First-principles data

[HSE] LaPdSn [P31m], neutral Pd-on-Sn antisite, 27-atom cell, from the pure elements (remark: doubtful: it includes the strain energy of another functional's geometry): E_f = 0.8 eV
[r2SCAN+rVV10] tetragonal FeWO4Cl [P4/nmm], neutral W monovacancy, 28-atom supercell (remark: not the ground state): average nearest-neighbor outward relaxation at the defect site = 0.363 Å, maximum atomic displacement in the host lattice = 0.364 Å